Calculated properties

crystal, space group, functional, remark, mixing enthalpy with respect to Imm2 Ga3Al2AsSb4 and Imm2 In3Al2AsSb4 [meV/atom]
ordered In0.4Ga0.2Al0.4As0.2Sb0.8, "C2, monoclinic", BLYP+D3(BJ), doubtful: it includes the strain energy of another functional's geometry, 3.441